Calculated properties

Formula  Symmetry  Functional  Remark  Energy of mixing ΔE$_{mix}$ (reference states: Ba$_2$SeTe and Sr$_2$SeTe, both in space group R$\bar{3}$m) [meV/atom]
Sr$_4$Ba$_2$Se$_3$Te$_3$  C2/m  hybrid DFT (HSE06)  doubtful: it includes the strain energy of another functional's geometry  12.30